Calculations on RbGaH4 in F-43m, #216 with r2SCAN yield a wavenumber of the most intense Raman band in the 1500–3000 cm⁻¹ region of 1868 cm^-1, a dS/dΩ of the strongest Raman line within 1500–3000 cm⁻¹ of 519.5 10⁻⁹ per cm and steradian, a total Raman efficiency S_tot in the 1500–3000 cm⁻¹ window without LO lines of 681.7 10⁻⁹ per cm and steradian and an area of the most intense Raman band in the 1500–3000 cm⁻¹ range as a percentage of the full-spectrum area of 59 %.